First-principles data

crystal  space group  theory  result
triclinic C₂₂H₁₈F₄I₂N₂S₂  P-1  r2SCAN+rVV10  shortest H–N distance 1.01 Å; shortest C–H distance 1.08 Å; shortest C–N distance 1.32 Å; shortest C–F distance 1.34 Å; smallest carbon–carbon separation d_min 1.38 Å; shortest C–S distance 1.68 Å
tetragonal Zr₄CuAl₂  I4mm  r²SCAN  interband contribution to ε_2 at 3 eV 14; interband contribution to ε_2 at 5 eV 8.8